Simulation summary

## hunchunite (Au2Pb)
PBEsol results
Hill shear modulus: 23.03 GPa
polycrystalline Young's modulus (Hill): 64.41 GPa
elastic constant C11: 129.7 GPa
elastic constant C12: 93.42 GPa
elastic constant C44: 27.03 GPa
Poisson's ratio (Hill): 0.398